TaW3S2Se4Te2 (P3m1)
functional: SevenNet-0 (machine-learned potential)
remark: doubtful: it includes the strain energy of another functional's geometry
formation energy: -0.58 eV/atom

CsH3Cu2S2O10 (C2/m)
functional: PBEsol+D3(BJ)
remark: doubtful: it includes the strain energy of another functional's geometry
formation energy: -1.27 eV/atom

GaAl3S4Te2 (Cm)
functional: GGA-PBEsol
formation energy: -0.69 eV/atom

Sn4C3O (R-3m)
functional: TM
remark: doubtful: it includes the strain energy of another functional's geometry
formation energy: 0.50 eV/atom